First-principles data

formula & space group & system & theory & remark & result \\
\hline
MgLa2 & Cmcm & (001) surface, 11.4 Å film & PBEsol+D3(BJ) & doubtful: the cells may differ in a second way, such as a distortion that only some of them made, so their differences needn't come from the stated change & electronic density of states near the Fermi level (within about 0.2 eV) 1.303 states/eV per atom \\
gamma-Ni$_2$SiO$_4$ & - & Au dopant on a Ni site (AuNi), 1 out of 16 & DFT-r2SCAN & - & total spin magnetic moment of the cell 31 Bohr magnetons; largest on-site spin moment 1.687 Bohr magnetons \\
trigonal NbW$_3$S$_6$Te$_2$ & P3m1, trigonal & I dopant on a S site (IS) (site 2 of 6), 1 out of 18 & r2SCAN+SOC & - & electronic density of states near the Fermi level (within about 0.4 eV) 0.224 states/eV per atom \\
orthorhombic ZrPdIn$_2$(001) surface & Cmcm, orthorhombic & 10.4 Å slab & r2SCAN+rVV10 & - & electronic density of states near the Fermi level (within about 0.2 eV) 0.586 states/eV per atom \\
tetragonal Ca$_2$Ir$_4$InGe$_3$ & P$\bar{4}$m2, tetragonal & As dopant on a Ge site (AsGe) (4-fold site), 16.7% As doping & r2SCAN-L & - & electronic density of states near the Fermi level (within about 0.4 eV) 0.440 states/eV per atom \\
hexagonal Cs$_2$AgAuTe$_2$(11$\bar{2}$0) surface & P$\bar{6}$m2, hexagonal & 9.5 Å slab & TASK & - & calculated E$_{gap}$ 2.85 eV \\
tetragonal V$_3$W$_3$N$_4$ & P4mm, tetragonal & - & PBEsol+DMFT & - & maximum dynamically screened moment of a d shell in the paramagnetic state 0.192 Bohr magnetons; highest instantaneous on-site magnetic moment of the d electrons 1.746 Bohr magnetons \\
monoclinic MgZr$_3$Co$_3$Ru & Cm, monoclinic & - & DFT-PBEsol & - & calculated E$_{gap}$ 0.00 eV \\
orthorhombic Mn$_3$Ga$_2$Al(100) surface & Cmmm, orthorhombic & 7.6 Å slab & DFT-r2SCAN & - & magnetic moment 1.71 μB per atom \\
W4Ta7Mo5 & P-43m & - & MS2 & - & atomic volume 16.3 Å³ per atom \\
monoclinic ordered Ge$_{0.5}$Si$_{0.5}$O$_2$(010) surface & Pc, monoclinic & 7.1 Å slab & rigid-ion Morse (force field) & doubtful & γ$_{surf}$ 2.01 J/m² \\
trigonal HfNb$_3$V$_2$N$_6$ & P3m1, trigonal & neutral N vacancy defect (Va$_{N}$) (site 1 of 6), calculated in a cell of 48 atoms & r2SCAN+D3(BJ)-ATM+SOC & - & electronic density of states near the Fermi level (within about 0.4 eV) 0.361 states/eV per atom \\